1. Ti (space group Pm-3n, #223): SCAN+rVV10 magnetic moment per atom 0.86 μB per atom
2. S2SeSn2Te (space group Cm, #8): HSE06 theoretical smallest direct gap 0.639 eV
3. F2La2OSe (space group R-3m, #166), at 8 gigapascals: r2SCAN conduction-band effective mass 1.36 m0
4. NbNi2 (space group Immm, #71): SOGGA electronic density of states near the Fermi level (within about 0.2 eV) 0.722 states/eV per atom, average vF 3.973 10⁵ m/s, polycrystalline shear modulus in the Voigt-Reuss-Hill approximation 71.65 GPa, Young's modulus (Voigt–Reuss–Hill average) 194.3 GPa, VRH Poisson's ratio 0.356, polycrystalline longitudinal sound velocity 5.860 km/s
5. FeLa2ScSe6 (space group Fm-3m, #225), at 3 gigapascals: PBEsol theoretical band gap 0.00 eV
6. Au3Cu3Pt2 (space group P2/m, #10): MN12-L electronic density of states near the Fermi level (within about 0.2 eV) 0.380 states/eV per atom
7. Fe2La4OsRhSi8 (space group Cm, #8), (001) biaxial strain, ε = +1%: r2SCAN electronic density of states near the Fermi level (within about 0.4 eV) 0.463 states/eV per atom, strain energy per atom 2.779 meV atom⁻¹, direction-averaged in-plane stress σip (positive for tension) 2.434 GPa
8. NaTaI6 (space group C2/m), -1% biaxial strain in the (010) plane: HSE06+D3 lattice parameter along the a axis 7.507 Å, b lattice parameter 12.50 Å, c lattice constant 7.256 Å, mass per unit volume 4.994 g cm⁻³, ⟨dNN⟩ 2.781 Å, shortest Na–neighbor distance in the first coordination shell 3.091 Å
9. Al3Ni2Pt (space group Cmmm, #65), cell parameters taken from Ru2PtAl3: r2SCAN electronic density of states near the Fermi level (within about 0.2 eV) 0.403 states/eV per atom
10. Pd3Ti (space group Pmmn, #59), (001) biaxial strain, ε = +3%: PBEsol theoretical band gap 0.00 eV
11. BaAl2GeO6 (space group R-3): PBEsol lowest optical phonon frequency at Γ (imaginary shown as negative) 68.98 cm-1
12. AuGaSc (space group P-62m, #189): PBEsol stiffness matrix element C33 143.4 GPa, stiffness matrix element C44 76.95 GPa, VRH Poisson's ratio 0.275, polycrystalline longitudinal sound velocity 4.542 km/s, polycrystalline shear wave velocity 2.530 km/s, Debye temperature (elastic) 321.2 K
13. CuLi7 (space group Cmmm, #65), cell parameters taken from Ag7Cu: PBEsol bulk modulus K 23 GPa
14. CaO6Pb2Ru (space group R-3, #148): mBEEF electronic density of states near the Fermi level (within about 0.2 eV) 0.209 states/eV per atom, spin polarisation near the Fermi level 95.17 %, maximum local spin moment 1.552 μ_B
15. Hg3STe3Zn (space group R3m, #160): PET-OMat-S (machine-learned potential) polycrystalline shear modulus in the Voigt-Reuss-Hill approximation 14.78 GPa, Young's modulus (Voigt–Reuss–Hill average) 39.23 GPa, stiffness matrix element C11 61.25 GPa, stiffness matrix element C12 26.47 GPa, stiffness matrix element C13 23.52 GPa, stiffness matrix element C33 71.09 GPa
16. As4CsN3O6 (space group P6/mmm, #191), under +3.6% shear between [1-100] and [11-20]: HSE06 theoretical band gap 3.83 eV